crystal, symmetry, case, method, K_0 [GPa]
TiMo4Ge3, I4/mmm, on the lattice of TiRu4Ge3, PET-OMat-S (machine-learned potential), 263
MgIn2SiO6, R-3, on the lattice of MgY2SiO6, r2SCAN, 156
TiPt4Cu, #216, -, EAM (force field), 157
Ca2PdGa3Al4, #115, -, r2SCAN, 72
Pd5Ag2Se, #107, -, r2SCAN, 125
MgTlO6Br, P312, on the lattice of MgTlO6I, r2SCAN, 98
SrBa2PbTe4, #10, -, r2SCAN, 34
Pd6NiAg, #123, -, MACE-MPA-0 (machine-learned potential), 140
MgZnAl4Se8, #160, -, MACE-MPA-0 (machine-learned potential), 65
Rb4ZrTiBi4, #23, -, PET-OMat-S (machine-learned potential), 13
SnHg2STe2, P3m1, -, PBEsol, 34
VRh8, #139, -, PBEsol, 289
Nb2ZrTaW4Si4, #38, -, PBEsol, 235
Rb2SCl4, #139, -, HSE06, 11
Mo3Fe, #223, -, r2SCAN, 236
Mo2RhAl, #123, cell parameters taken from Mo2RhCo, HSE06, 344
RhPt5, #65, -, HSEsol, 304
Fe12Mn3Ni, #221, -, PET-OMat-S (machine-learned potential), 164
Ba4SrCdN2Bi2, Cmmm, -, r2SCAN, 43
Ba2SrCaP2O, Cmme, -, SevenNet-0 (machine-learned potential), 49
CTe2, #205, -, rVV10, 11
MnFe2Cd, P4/mmm, -, PBEsol, 132
UV2O6, #12, -, MACE-MPA-0 (machine-learned potential), 153
PtPd, #59, -, r2SCAN, 230